Simulation summary

Crystal; Symmetry; Case; Method; Volume [Å³/atom]
Co6TaW; P-6m2; +0.75% biaxial strain in the (0001) plane; MACE-MPA-0 (machine-learned potential); 12